When bismuth fluoride (BiF₃) in Cmcm, orthorhombic is calculated with HSE06+D3, the lowest zone-center optical phonon frequency (negative if imaginary) is 27.97 1/cm.
We ran DFT-PBEsol on CdZnS2 in P3m1 (-1% biaxial strain in the (0001) plane) and found that its calculated minimum vertical band gap is 1.276 eV.
When As1 Cs1 Hg4 P2 in P4/mmm, tetragonal is calculated with SevenNet-0+D3(BJ) (machine-learned potential), the Voigt–Reuss–Hill shear modulus is 4.25 GPa, the polycrystalline Young's modulus (Hill) is 12.09 GPa, the single-crystal elastic constant C11 is 39.15 GPa, the single-crystal elastic constant C12 is 24.81 GPa, the single-crystal elastic constant C13 is 19.26 GPa and the single-crystal elastic constant C33 is 31.82 GPa.
When hafnium zirconium sulfide (Hf₂ZrS₆) in Cm, monoclinic (-1% axial strain in the [100] direction) is calculated with SOGGA, the calculated electronic band gap is 0.8 eV.